DFT results

## Ga1 Sr2 Zn5 [Cmcm]
r2SCAN meta-GGA results
electrons per atom (filled shells, Zn 3d): 10
band centre from the Fermi level (filled shells, Zn 3d): -7.35 eV
electrons per atom (filled shells, Ga 4s): 1.7
band centre from the Fermi level (filled shells, Ga 4s): -6.00 eV
electrons per atom (filled shells, Ga 4p): 3.3
band centre from the Fermi level (filled shells, Ga 4p): -1.59 eV